Calculated properties

r2SCAN50 run on CaGa4O7 (C2/c) finished: computed min. direct gap = 7.835 eV
RPA@r2SCAN run on tI16-B2CO finished: ΔHf = -1.02 eV/atom
DFT-HSE06 run on Ni2CuPb (Fm-3m) finished: softest optical mode frequency at q = 0 (negative if unstable) = 142.3 cm-1
SCAN run on SeO2 (P2_12_12_1) finished: computed min. direct gap = 3.830 eV
DFT (LDA) run on O'3-NaNiO2 (C2/m), +1.5% equibiaxial strain in (001), other strain components zero finished: computed energy band gap = 0.00 eV
BEEF-vdW run on TiCo6Al6 (Immm), +2% biaxial strain in the (001) plane finished: DOS near EF (about ±0.4 eV) = 1.013 states/eV per atom, spin polarisation near the Fermi level = -39.67 %, highest spin moment of any atom = 0.911 μB
PET-OMat-S (machine-learned potential) run on VMnFeGa (F-43m), +2.4% uniaxial strain along [111] finished: elastic strain energy = 5.806 meV/atom, uniaxial tensile stress (negative in compression) = 6.332 GPa
DFT-PBEsol run on Mo3Nb7 (C2/m) finished: DOS near EF (about ±0.2 eV) = 0.883 states/eV per atom, G_VRH = 46.44 GPa, modulus of elasticity (Hill average) = 129.7 GPa, Poisson's ratio from the Hill-averaged bulk and shear moduli = 0.397, longitudinal wave velocity of the polycrystalline aggregate = 5.400 km s⁻¹, aggregate shear-wave velocity VS = 2.232 km s⁻¹
PET-OMat-S (machine-learned potential) run on Ir8Ni (I4/mmm), -1.5% uniaxial strain along [100] finished: V/N = 14.1 A^3/atom
HSE06+D3(BJ) run on Zr2Br5Cl (Amm2) finished: computed energy band gap = 0.95 eV
SCAN+rVV10 run on In2AlP3 (C2/m) finished: V/N = 19.5 A^3/atom
DFT-HSE06 run on YCuO3 (Pm-3m), at the lattice parameters of LaCuO3 finished: computed energy band gap = 0.00 eV
HSE06+D3 run on C4Br4S3 (P-1), pressure: 2 GPa finished: electron band mass = 1.30 m_0
DFT-r2SCAN run on NiRhAl2 (Fm-3m) finished: DOS near EF (about ±0.2 eV) = 0.587 states/eV per atom, average Fermi velocity = 5.016 10⁵ m/s
MACE-MPA-0 (machine-learned potential) run on Pb2BiI (R-3m) finished: V/N = 39.2 A^3/atom
r2SCAN+D3(BJ) run on VSnNbS6 (Cm) finished: DOS near EF (about ±0.2 eV) = 0.153 states/eV per atom, spin polarisation near the Fermi level = -2.58 %, highest spin moment of any atom = 1.428 μB